DFT results

(0001) Ga1 In1 O3 surface (space group R-3), t_film = 18.8 Å
functional: revPBE
conduction band minimum below the vacuum level: 4.19 eV

As1 In1, (110)-cut slab, approximately 9 Å thick
functional: GGA-PBEsol
conduction band minimum below the vacuum level: 4.07 eV